When wurtzite-type GaN with yttrium substituted on 8.33% of the cation sites ((0001) film at -2% biaxial strain, one quasi-random Ga44Y4N48 cell) is calculated with r²SCAN+rVV10, the volume per cation site is 22.93 Å³, the c/a ratio is 1.667, the mean internal parameter u is 0.3731 and the mean in-plane stress (positive if tensile) is -8.2 GPa.
We ran r²SCAN+rVV10 on polar orthorhombic (Pca21) ZrO2 with Y on 6.25% of the cation sites and Nb on 6.25% of the cation sites (clamped to the polar phase's (001) plane at 0% biaxial strain, in its own lowest orientation, one quasi-random Zr28Y2Nb2O64 cell) and found that its volume per cation site is 34.04 Å³ and its mean in-plane stress (positive if tensile) is 0.0 GPa.
We ran r²SCAN+rVV10 on w-AlN with 8.33% Y on the cation sublattice, ordered as complete columns parallel to c (stress-free, Al44Y4N48 cell) and found that its volume per cation site is 21.76 Å³, its c/a ratio is 1.590 and its mean internal parameter u is 0.3837.
We ran r²SCAN+rVV10 on polar orthorhombic (Pca21) HfO2 with V on 3.12% of the cation sites and N on 1.56% of the anion sites (stress-free, one quasi-random Hf31VO63N cell, uniform polarization reversal with the polar and spacer layers swapping roles) and found that its volume per cation site (at the transition state) is 34.97 Å³ and its calculated band gap (at the transition state) is 2.8 eV.
When wurtzite-type GaN with yttrium substituted on 8.33% of the cation sites (stress-free, one quasi-random Ga44Y4N48 cell) is calculated with r²SCAN+rVV10, the volume per cation site is 23.56 Å³, the c/a ratio is 1.612 and the mean internal parameter u is 0.3795.
We ran r²SCAN+rVV10 on Sb-substituted Pbca HfO₂ (antipolar orthorhombic), Sb/(all cations) = 18.8%, compensating O vacancy site fraction = 4.69% (stress-free, one quasi-random Hf26Sb6O61 cell) (remark: a more distorted form of the stress-free antipolar phase is lower) and found that its volume per cation site is 33.93 Å³.
When wurtzite Al0.67Sc0.33N with Ti on 2.08% of the cation sites and C on 2.08% of the anion sites (stress-free, one quasi-random Al31Sc16TiCN47 cell, lowest unconstrained path found for polarization reversal in 48 formula units) is calculated with r²SCAN+rVV10, the volume per cation site (at the transition state) is 23.34 Å³, the c/a ratio (at the transition state) is 1.509 and the calculated band gap (at the transition state) is 3.0 eV.
When Hf₀.₅Zr₀.₅O₂ (Pca2₁) doped with Ti at 6.25% of the cation sublattice ((001) film at -3% biaxial strain, one quasi-random Hf15Zr15Ti2O64 cell, uniform polarization reversal with oxygen crossing the cation planes, through Pbcm) is calculated with r²SCAN+rVV10, the volume per cation site (at the transition state) is 31.83 Å³ and the calculated band gap (at the transition state) is 3.5 eV.
When wurtzite GaN with 16.7% Zn and 16.7% Si on the cation sublattice (stress-free, one quasi-random Ga32Zn8Si8N48 cell) is calculated with r²SCAN+rVV10, the volume per cation site is 22.01 Å³, the c/a ratio is 1.629 and the mean internal parameter u is 0.3763.
We ran r²SCAN+rVV10 on wurtzite-structure GaN with 12.5% cation-site occupancy by germanium and 4.17% charge-compensating metal-site vacancies (stress-free, one quasi-random Ga40Ge6N48 cell, uniform polarization reversal through the layered hexagonal structure) and found that its volume per cation site (at the transition state) is 22.01 Å³, its c/a ratio (at the transition state) is 1.432 and its calculated band gap (at the transition state) is 1.6 eV.
When polar orthorhombic (Pca21) HfO2 with Mg on 3.12% of the cation sites and compensating vacancies on 1.56% of the O sites ((001) film at -1% biaxial strain, one quasi-random Hf31MgO63 cell, uniform polarization reversal through the tetragonal structure) is calculated with r²SCAN+rVV10, the volume per cation site (at the transition state) is 32.59 Å³ and the calculated band gap (at the transition state) is 4.8 eV.
When Hf₀.₅Zr₀.₅O₂:Y (Pca2₁, 6.25% cation-site substitution, 1.56% of O sites vacant for charge balance) ((001) film at -3% biaxial strain, one quasi-random Hf15Zr15Y2O63 cell, lowest unconstrained path found for polarization reversal in 32 formula units) is calculated with r²SCAN+rVV10, the volume per cation site (at the transition state) is 32.61 Å³ and the calculated band gap (at the transition state) is 4.0 eV.
We ran r²SCAN+rVV10 on wurtzite ZnO with Li on 16.7% of the cation sites and B on 16.7% of the cation sites (stress-free, one quasi-random Zn32Li8B8O48 cell, lowest unconstrained path found for polarization reversal in 48 formula units) and found that its volume per cation site (at the transition state) is 21.61 Å³, its c/a ratio (at the transition state) is 1.619 and its calculated band gap (at the transition state) is 1.6 eV.
When non-polar orthorhombic HfO₂ (space group Pbcn) with substitutional tungsten at 12.5% of cation sites and charge-compensating vacancies at 6.25% of cation sites (stress-free, one quasi-random Hf26W4O64 cell) is calculated with r²SCAN+rVV10, the volume per cation site is 36.03 Å³.
When wurtzite GaN with 8.33% Mg and 8.33% Zr on the cation sublattice ((0001) film at -2% biaxial strain, one quasi-random Ga40Mg4Zr4N48 cell) is calculated with r²SCAN+rVV10, the volume per cation site is 22.86 Å³, the c/a ratio is 1.661, the mean internal parameter u is 0.3743 and the mean in-plane stress (positive if tensile) is -8.2 GPa.
When Y–Si co-doped polar o-phase ZrO₂ (Pca2_1) with Y on 12.5% and Si on 6.25% of cation sites, compensated by vacancies on 3.12% of O sites (stress-free, one quasi-random Zr26Y4Si2O62 cell, uniform polarization reversal with oxygen crossing the cation planes, through Pbcm) is calculated with r²SCAN+rVV10, the volume per cation site (at the transition state) is 33.78 Å³ and the calculated band gap (at the transition state) is 3.8 eV.